First-principles data

Ba4Ce2In2O11 (10-1) in Pm, monoclinic was studied in r²SCAN, where its E_surf equals 0.81 J m-2.
Within r²SCAN, the (10-11) surface of Re2C in R3m is found to have an E_surf of 3.05 J m-2.
Sm3NiSi2 (102) in Pnma, orthorhombic (no spin) was studied in GGA-PBEsol, where its E_surf equals 1.21 J m-2.
ordered Ba0.5Sr0.5PbO3 (100) in Pmn21, orthorhombic was studied in r²SCAN (remark: may be polar), where its E_surf equals 0.92 J m-2.
orthorhombic Ni3Sn2 (201) (no spin) was studied in r²SCAN, where its E_surf equals 1.46 J m-2.
Within r²SCAN, Bi2MgO5 (010) in Pbca, orthorhombic is found to have an E_surf of 0.64 J m-2.
Tc3Fe13 (100) in Amm2, orthorhombic was studied in r²SCAN, where its E_surf equals 2.60 J m-2.
Cd3BeTe4 (100) in P-43m, cubic was studied in r²SCAN, where its E_surf equals 0.40 J m-2.
Sr2PBr (10-14) in R-3m, rhombohedral was studied in r2SCAN+rVV10, where its E_surf equals 0.52 J m-2.
Within r²SCAN, ErNi3Al9 (20-25) in R32, rhombohedral (no spin) is found to have an E_surf of 1.86 J m-2.
A15 Nb3Ga (210) was studied in r²SCAN, where its E_surf equals 2.10 J m-2.
Within r²SCAN, Y2Ni4AlSi3 (112) in P-4m2, tetragonal (no spin) is found to have an E_surf of 1.69 J m-2.
A (10-11) slab of rubidium tetrafluoroaluminate (RbAlF4) in P-62m, hexagonal was studied in r2SCAN+rVV10, where its E_surf equals 0.55 J m-2.
The (010) surface of GaAl2N3 in Cm was studied in r²SCAN, where its E_surf equals 2.31 J m-2.
Within r2SCAN+U, a (11-20) slab of hematite (ferric oxide) is found to have an E_surf of 1.51 J m-2. In experiments on Fe2O3 (R-3c), the mean surface energy is 1.357 J/m².
AgIn3As2Se2 (001) in P-4m2, tetragonal was studied in r²SCAN, where its E_surf equals 0.21 J m-2.
Sc2IrGa (110) in P4/mmm, tetragonal was studied in r²SCAN, where its E_surf equals 1.42 J m-2.
HfPdAu2 (100) in Pmmn, orthorhombic was studied in r²SCAN, where its E_surf equals 1.48 J m-2.
Within r2SCAN+rVV10, Ho3ScO6 (11-23) in R-3, rhombohedral is found to have an E_surf of 1.66 J m-2.
The (111) surface of YPdAu2 in P4/mmm was studied in r²SCAN, where its E_surf equals 0.84 J m-2.
Within r²SCAN, the (001) surface of KHo2CuSe4 in Cmcm is found to have an E_surf of 0.47 J m-2.
double perovskite strontium copper tellurate (101) was studied in r²SCAN (remark: may be polar), where its E_surf equals 1.35 J m-2.
Within r²SCAN, Sc2Pt4Al3 (111) in Cmce, orthorhombic is found to have an E_surf of 1.70 J m-2.
Cs3ReO4 (001) in I-42m, tetragonal was studied in r2SCAN+rVV10, where its E_surf equals 0.45 J m-2.
TiNb5 (010) in C2/m, monoclinic was studied in r²SCAN, where its E_surf equals 2.16 J m-2.
KInTe2 (110) in I4/mcm, tetragonal was studied in r2SCAN+rVV10 (remark: may be polar), where its E_surf equals 0.76 J m-2.
Within r²SCAN, the (110) surface of Y2SbTe in P4/mmm is found to have an E_surf of 0.52 J m-2.
AgMg2InSe4 (20-1) in Cm, monoclinic was studied in r2SCAN+rVV10, where its E_surf equals 0.51 J m-2.
Within r²SCAN, CuBe2GaTe4 (103) in I-4, tetragonal is found to have an E_surf of 0.50 J m-2.
Cu2ZnSiTe4 (110) in I-4, tetragonal was studied in r²SCAN, where its E_surf equals 0.49 J m-2.
Within r²SCAN, Hf3Ir (112) in I-42m, tetragonal is found to have an E_surf of 1.98 J m-2.
The (10-12) surface of BaSn3O4 in P-62c was studied in r²SCAN, where its E_surf equals 0.62 J m-2.